Calculated properties

With DFT (r2SCAN), we obtain for Sc4SbPSe2 (P2/m) a states at Fermi level with spin-orbit coupling of 0.46 per eV per atom.
With DFT (r2SCAN), we obtain for Mo3ReBe8 (P3m1, trigonal) a states at Fermi level with spin-orbit coupling of 0.22 per eV per atom.
Calculations on Mg2Pt2Zn (Immm, orthorhombic) with DFT (r2SCAN) yield a states at Fermi level with spin-orbit coupling of 0.28 per eV per atom and a cohesive energy with spin-orbit coupling of 3.79 eV/atom.
Calculations on Th2CoB10 (Pbam, orthorhombic) with DFT (r2SCAN) yield a states at Fermi level with spin-orbit coupling of 0.18 per eV per atom.